Task: estimate the DFT (PBEsol) result for the band of the C-C stretch of CH bonded to two C and Ru (mixed with the skeletal bend at Ru bonded to five C and two O; the lower in wavenumber of 2 such; one mode per cell) at the reacting site after the step O-H* + RuCp2 → O-Ru(C5H5)* + CpH on SiO$_2$(101) (α-cristobalite, 4.9 single silanols/nm²) (supercell cross-section 1.6 nm²) (remark: not checked against measurements; the product may have lower forms).
Answer: infrared intensity (per cell, field normal to the surface) 6.5 km/mol

Task: estimate the rev-vdW-DF2 result for the band of the bend of SiH bonded to Cl and two Si (mixed with the wag of SiH2 bonded to two Si; the lower in wavenumber of 2 such; one mode per cell) at the reacting site before the step Cl* + H* → HCl(g) (with both atoms from the first of two neighbouring top atoms that aren't dimerised (SiH-Cl and SiH-H); each site atom also has an outer H) on Si(001)-(2×1) slab with the remaining surface sites passivated by hydrogen (supercell cross-section 2.4 nm²) (remark: not checked against measurements).
Answer: infrared intensity (per cell, field normal to the surface) 0.0 km/mol

Q: What does DFT (PBEsol) give for the band of the twist of NH2 bonded to two Si (mixed with the Mo-N stretch of N bonded to Mo and Si; one mode per cell) at the reacting site before the step N-MoF5* + NH3 → N-MoF4(NH2)* + HF (earlier: MoF6 binds at N-H and loses F as HF; one surface proton had also moved) on β-Si$_3$N$_4$(0001) functionalized with NH$_2$ at 6.0/nm² and NH at 6.0/nm² (supercell cross-section 1.5 nm²) (remark: not checked against measurements; rough, from few k-points)?
A: The infrared intensity (per cell, summed over both in-plane directions) is 180 km/mol.